Computed values

gas-phase reaction TiCpF3 → TiCpF2 + F; CCSD(T)//PBE0-D3(BJ); bond strength as the dissociation enthalpy at T = 298 K: 517.1 kJ/mol
gas-phase reaction Cr(CO)5(NCMe) → Cr(CO)5 + MeCN, NCMe: acetonitrile; ωB97M(2)//PBE0-D3(BJ) (remark: this method missed its lab check); bond strength as the dissociation enthalpy at T = 298 K: 141.5 kJ/mol